[HSE06] CrIr3 (space group Pm-3m), vanadium substitutional on chromium, substituted fraction x = 1/8: density of states within about 0.4 eV of the Fermi level = 0.533 states/eV per atom, spin polarisation near the Fermi level = 37.30 %, net spin moment of the cell = 11.27 μB, largest spin moment on one atom = 2.931 μB